Computed values

Calculations on disodium tellurate (Na₂TeO₄) (#60) with DFT (r2SCAN) yield a bulk modulus of 73 GPa.
Calculations on the Pt-Sn compound Pt₂Sn₃ (#194) with DFT (r2SCAN) yield a bulk modulus of 119 GPa.
Calculations on yttrium scandium sulfide (Y₂ScS₃) (#164) with DFT-PBEsol yield a magnetic moment of 0.00 μB per atom.
With r2SCAN+rVV10, we obtain for antiperovskite SnLa₃C a shear modulus of 45 GPa and a Young's modulus of 110 GPa.
With hybrid DFT (HSE06), we obtain for ZnTiNb2O8 (C2/c) a magnetic moment of 0.00 μB per atom.
With r2SCAN+rVV10, we obtain for titanium tin selenide (Ti₄SnSe₈) (#166) a bulk modulus of 40 GPa.
Calculations on the (001) surface of ScNbGe (I4/mmm) with DFT (r2SCAN) (remark: on (001), next to Sc) yield an energy of H2's fragments side by side in r2SCAN of -0.04 eV.
With r2SCAN+U, we obtain for holmium chromium oxide (Ho₃CrO₆) (#148) a shear modulus of 70 GPa and a Young's modulus of 184 GPa.